Simulation summary

* HfPtS₂Se₂ (space group P3m1, #156), +1% uniaxial strain along [1-100]: r2SCAN+D3(BJ) m_h* (harmonic average over directions) 1.348 m₀, strain-induced change in total energy 0.932 meV atom⁻¹, uniaxial stress (+ tensile, − compressive) 1.383 GPa
* zinc-blende AlP, +2.4% uniaxial strain along [110]: DFT-LDA m_h* (harmonic average over directions) 0.343 m₀, strain-induced change in total energy 4.335 meV atom⁻¹, uniaxial stress (+ tensile, − compressive) 2.896 GPa
* Ga₅Al₃P₄As₄ (space group Cm, #8): GGA-PBEsol m_h* (harmonic average over directions) 0.187 m₀, G_VRH 45.53 GPa, isotropic Young's modulus in the Voigt–Reuss–Hill (VRH) scheme 114.3 GPa, isotropic Poisson ratio (VRH) 0.255, estimated Vickers hardness (empirical correlation) 6.874 GPa
* KLaHfTiO₆ (space group F4̄3m, #216), at 12 GPa: GGA-PBEsol (remark: doubtful) m_h* (harmonic average over directions) 1.229 m₀